Simulation summary

Within DFT-r2SCAN, Ba₃GeO (space group Pm3̄m, cubic) is found to have a density of 5.369 g/cm³, a mean distance to the nearest neighbour of 2.907 Å, a lattice constant a of 5.370 Å and a mean distance from the Ge site to its 12 nearest neighbours of 3.797 Å. Within SCAN, RhIrW₂ (space group I4/mmm, tetragonal) is found to have a density of states within about 0.2 eV of the Fermi level of 0.394 states/eV per atom and a mean Fermi velocity of 7.933 10⁵ m/s.